First-principles data

* Ag₂ZnGeS₄ (I4̄2m): r2SCAN meta-GGA (remark: without LO-TO splitting) top optical phonon 375 cm-1
* PdAg₇ (Fm3̄m): HSE06 hybrid DFT calculated band gap 0.0 eV